Computed values

[r2SCAN] cubic AlMgRh2 in No. 225, neutral V_Mg, 32-atom cell, from the pure elements (remark: doubtful): defect formation energy = 2.98 eV
[r²SCAN+SOC] tetragonal Ag3AlLa in No. 107, In_Al, 1 in 5: density of states within about 0.4 eV of the Fermi energy = 0.682 states/eV per atom
[optPBE-vdW] monoclinic LuN12W4Y3 in No. 5 (remark: doubtful: it includes the strain energy of another functional's geometry): enthalpy of mixing ΔH_mix from the C2/c end members YWN3 and LuWN3 = -4.817 meV per atom
[PBEsol] Rh2CoSb in I4/mmm, Ni substituting for Co, 1 in 8: density of states within about 0.4 eV of the Fermi energy = 0.828 states/eV per atom, spin polarisation in the vicinity of the Fermi level = -39.93 %, total spin magnetic moment of the cell = 15.02 μ_B, largest single-site spin moment (m_max) = 1.637 μ_B
[HSE06] orthorhombic CoPSe in No. 61, (001) facet, 16.6 Å film: theoretical Eg = 1.15 eV
[HSE06] rhombohedral Cd2GeO6Si in No. 146: theoretical Eg = 3.77 eV
[PBEsol] O3SrTc, slab cut parallel to the (110) plane, about 10 Å thick (on the ordered crystal's own axes), with Se for the outermost O (remark: doubtful: the gap is so narrow that the bands may be crossed or inverted): theoretical minimum direct energy gap = 0.493 eV
[PET-MAD-S 1.6 (machine-learned potential)] Ta4Mo3 in I4/mmm, neutral Ta vacancy (8-fold site), 35-atom cell, Mo-rich: defect formation energy = 4.98 eV
[PBEsol] K2TlPO4 in Imm2, (100) surface, 5.7 Å film: theoretical Eg = 2.58 eV
[PET-OMat-S (machine-learned potential)] tetragonal CoGaRuV in No. 99: arithmetic mean of the Voigt and Reuss shear moduli = 84.33 GPa, Young's modulus E in the Hill approximation = 221.2 GPa, elastic stiffness constant C11 = 282.6 GPa, elastic stiffness constant C12 = 159.8 GPa, elastic stiffness constant C13 = 149.0 GPa, elastic stiffness constant C33 = 279.5 GPa
[rVV10] orthorhombic S3Sb2, Au_Sb (5-fold site), 1 in 16: ΔE_sub = 1.88 eV
[HSE06] tetragonal Ti8Zn in No. 139: theoretical Eg = 0.00 eV